Simulation summary

1. Se4S2O6F2 (space group P-1): derived from the Bethe-Salpeter equation (on r2SCAN's bands) and from G0W0 with the Bethe-Salpeter equation (from r2SCAN) singlet–triplet splitting relative to the singlet energy 43 %
2. As2Cl5 (space group P-1): derived from the Bethe-Salpeter equation (on r2SCAN's bands) and from G0W0 with the Bethe-Salpeter equation (from r2SCAN) singlet–triplet splitting relative to the singlet energy 57 %